Calculated properties

thermal ALD of MoSi2 on Si-terminated hexagonal MoSi2(10-11) from Mo((CH3)3CN)2(N(CH3)2)2, then SiH4, then H2, doses: 10 Pa for 2 s then 100 Pa for 10 s then 100 Pa for 10 s, with 5 s purges by a mean-field microkinetic model on rev-vdW-DF2 (worse than guessing on published processes) (remark: this model missed its lab check; growth from the precursor alone may be false; the model has no sink for the precursor's carbon, so any that stays limits growth; saturation is unsure, as dense layers rebuild the surface; no growth of MoSi2, with solid Si3N4 favoured; that may be false, as this functional puts deposition too far uphill; not yet steady) -> net growth per cycle of molybdenum at a deposition temperature of 100 °C 0.0074 atoms/nm², net growth per cycle of silicon at a deposition temperature of 100 °C 0.00 atoms/nm²
thermal atomic layer deposition of Mo₅Si₃ from MoO₂Cl₂ followed by SiH₃Cl on the Si-terminated Mo₅Si₃(110) surface, doses: 10 Pa for 2 s then 100 Pa for 10 s, with 5 s purges by a mean-field microkinetic model on rev-vdW-DF2 (worse than guessing on published processes) (remark: this model missed its lab check; some by-products' volatility is assumed; saturation is unsure, as dense layers rebuild the surface; no growth of Mo5Si3, with solid SiO2 favoured; that may be false, as this functional puts deposition too far uphill) -> net growth per cycle of molybdenum at a deposition temperature of 400 °C 0.00 atoms/nm², net growth per cycle of silicon at a deposition temperature of 400 °C 0.00 atoms/nm²
molybdenum thermal ALD on the Mo(111) surface by alternating MoCl₅ and Si₂H₆ pulses, doses: 10 Pa for 2 s then 100 Pa for 10 s, with 5 s purges by a mean-field microkinetic model on r²SCAN+rVV10//rev-vdW-DF2 (worse than guessing on published processes) (remark: this model missed its lab check; some by-products' volatility is assumed; no growth of Mo, with solid Mo3Si favoured; that may be false, as this functional puts deposition too far uphill) -> net growth per cycle of molybdenum at a deposition temperature of 100 °C -0.0057 atoms/nm²
thermal atomic layer deposition of Mo₂N from MoF₅ followed by NH₃ and then H₂ on the Mo/N-terminated (001) surface of β-Mo₂N, doses: 10 Pa for 2 s then 100 Pa for 10 s then 100 Pa for 10 s, with 5 s purges by a mean-field microkinetic model on r²SCAN+rVV10//rev-vdW-DF2 (worse than guessing on published processes) (remark: this model missed its lab check; the model lacks some of a nitride's states, so a lack of growth may be false; growth from the precursor alone may be false; saturation is unsure, as dense layers rebuild the surface; self-limited growth, off the film's composition) -> net growth per cycle of molybdenum at a deposition temperature of 400 °C 0.24 atoms/nm², net growth per cycle of nitrogen at a deposition temperature of 400 °C 0.24 atoms/nm²